[r2SCAN with HSE06 band edges] Sc2W3O12 (Pbcn), interstitial H: trap level E_t − E_v (+1/-1) = 4.37 eV, trap depth E_c − E_t (+1/-1) = 1.38 eV
[DD-RSH-CAM] C10H16N2O7 (P1), H vacancy, site 1a at 0.67 0.71 0.48 (remark: further charges may be stable): trap level E_t − E_v (+1/-1) = 2.70 eV, trap depth E_c − E_t (+1/-1) = 3.56 eV
[DD-RSH-CAM] Sb8Se3S9 (P-1, triclinic), S vacancy, 2i site at (0.48, 0.81, 0.21) (remark: further charges may be stable): trap level E_t − E_v (+2/0) = 1.04 eV, trap depth E_c − E_t (+2/0) = 0.62 eV
[r2SCAN+rVV10 with HSE06 band edges] beta-TeO2 (Pbca), S on O's site, site 8c at 0.21 0.08 0.67 (remark: further charges may be stable): trap level E_t − E_v (+4/+2) = 0.82 eV, trap depth E_c − E_t (+4/+2) = 2.48 eV, trap level E_t − E_v (+2/0) = 0.94 eV, trap depth E_c − E_t (+2/0) = 2.36 eV
[r2SCAN+rVV10 with HSE06 band edges] ThNBr (P4/nmm, tetragonal), Tm dopant on a Th site (remark: 4f levels left out): trap level E_t − E_v (+3/-1) = 0.89 eV, trap depth E_c − E_t (+3/-1) = 2.74 eV
[r2SCAN with HSE06 band edges] Cu2GeS3 (Imm2, orthorhombic), Al dopant on a Ge site: trap level E_t − E_v (0/-1) = 0.04 eV, trap depth E_c − E_t (0/-1) = 0.61 eV
[HSE06] Cd2GeSiP4 (I-4, tetragonal), O dopant on a P site (remark: further charges may be stable): trap level E_t − E_v (+1/-1) = 0.99 eV, trap depth E_c − E_t (+1/-1) = 1.09 eV
[r2SCAN+rVV10 with HSE06 band edges] MoW3S8 (P-6m2, hexagonal), S vacancy, 2h site at (1/3, 2/3, 0.44): trap level E_t − E_v (0/-1) = 0.89 eV, trap depth E_c − E_t (0/-1) = 0.42 eV
[r2SCAN with HSE06 band edges] ScAl3C3 (P63/mmc), Si on Al's site, site 2c at 1/3 2/3 0.25 (remark: further charges may be stable): trap level E_t − E_v (+1/0) = 0.74 eV, trap depth E_c − E_t (+1/0) = 0.00 eV
[r2SCAN with HSE06 band edges] TiZnF6 (R-3, rhombohedral), Zn vacancy: trap level E_t − E_v (-1/-2) = 2.28 eV, trap depth E_c − E_t (-1/-2) = 4.26 eV
[r2SCAN+rVV10 with HSE06 band edges] Ge3SeS2 (P21/m), As on Ge's site, site 2e at 0.34 0.25 0.83 (remark: further charges may be stable): trap level E_t − E_v (+1/-1) = 0.62 eV, trap depth E_c − E_t (+1/-1) = 0.28 eV
[DD-RSH-CAM] Sn2Cd2AsP3 (C2, monoclinic), C dopant on a P site, site multiplicity 2, Wyckoff letter b, coordinates 0, 0.75, 0.5: trap level E_t − E_v (0/-1) = 0.02 eV, trap depth E_c − E_t (0/-1) = 0.98 eV
[HSE06] GaAs, In–Cu complex (In_Ga–Cu_Ga): trap level E_t − E_v (0/-1) = 0.16 eV, trap depth E_c − E_t (0/-1) = 1.19 eV, trap level E_t − E_v (-1/-2) = 0.54 eV, trap depth E_c − E_t (-1/-2) = 0.81 eV
[r2SCAN+rVV10 with HSE06 band edges] ZnCdSe2 (I-42d, tetragonal), F dopant on a Se site: trap level E_t − E_v (+1/-1) = 1.58 eV, trap depth E_c − E_t (+1/-1) = 0.32 eV
[HSE06] Ge3O4 (P42/mbc, tetragonal), O vacancy, at (x, y, z) = (0.33, 0.83, 0.25), Wyckoff 8g (remark: further charges may be stable): trap level E_t − E_v (+2/+1) = 0.80 eV, trap depth E_c − E_t (+2/+1) = 2.38 eV, trap level E_t − E_v (+1/0) = 1.26 eV, trap depth E_c − E_t (+1/0) = 1.92 eV, trap level E_t − E_v (0/-1) = 2.27 eV, trap depth E_c − E_t (0/-1) = 0.91 eV
[r2SCAN] 4H-SiC, Sc–B complex (Sc_Si–B_C) (remark: B_C–Sc_Si can rearrange into a lower defect): trap level E_t − E_v (0/-1) = 0.91 eV, trap level E_t − E_v (-1/-2) = 2.04 eV